When BaNa2Rb2Sb2 (space group R-3m) is calculated with r2SCAN+rVV10, the mean net atomic charge of Rb from Bader analysis is 0.68 e, the mean net atomic charge of Na from Bader analysis is 0.77 e, the mean net atomic charge of Ba from Bader analysis is 1.23 e and the mean net atomic charge of Sb from Bader analysis is -2.07 e. When K3NaTe2 (space group Ibam) is calculated with r2SCAN+rVV10, the closest Na–Te contact distance is 3.18 Å and the closest K–Te contact distance is 3.38 Å.